LAK gives Pd3Ti3Si2Ge (P-6, hexagonal) (remark: doubtful: it includes the strain energy of another functional's geometry) an energy of mixing from TiPdGe and TiPdSi in the P-62m structure of -3.614 meV/atom.

RPA@r2SCAN predicts that Ti3Pd3SiGe2 (P-62m) has an energy of mixing from TiPdGe and TiPdSi in the P-62m structure of -3.78 meV/atom.